DFT results

compound, space group, case, method, remark, EA [eV], experimental value
ordered AlP0.5Sb0.5, R3m, "(11-20) facet, thickness t = 16.6 Å", DFT (PBEsol), -, 4.31, -
monoclinic lanthanum orthotantalate, P2_1/c, "(001) facet, thickness t = 7.6 Å", DFT (PBEsol), -, 1.59, -
ordered PtS0.4Se1.6, C2/m, "2D sheet, thickness of 2 layers", PBE+D3(BJ), -, 4.60, -
dibismuth tritelluride, R-3m, "2D sheet, thickness of 2 layers", HSE06@PBE, -, 4.25, Bi2Te3 (R-3m): electron affinity = 5.2 eV
GeSiO4, C2221, "(110) surface, 10.0 Å film", DFT-LDA, -, 4.62, -
rutile-type silicon(IV) oxide, -, "(100) facet, thickness t = 4.2 Å", DFT (PBE), -, 4.28, "SiO2 (amorphous): electron affinity = 0.9 eV (300 K, approximate)"
Janus PtSSe, P3m1, "sheet, 2 layers", r²SCAN+rVV10, doubtful, 4.39, -
Pb3CdS4, R-3m, "(11-20) surface, 4.1 Å film", HSE06 hybrid DFT, -, 2.74, -
AlSe, C2/m, "sheet, 2 layers", PBEsol+D3(BJ), -, 3.45, -
MgZn2SeTe2, Imm2, "(010) facet, thickness t = 8.6 Å", DFT (PBEsol), -, 3.88, -
NaNO2, Imm2, "(010) surface, 10.8 Å film", DFT (PBE), -, 4.33, -
ordered W0.5Mo0.5Se2, Pmmn, "2D sheet, thickness of 2 layers", optB88-vdW, -, 3.94, -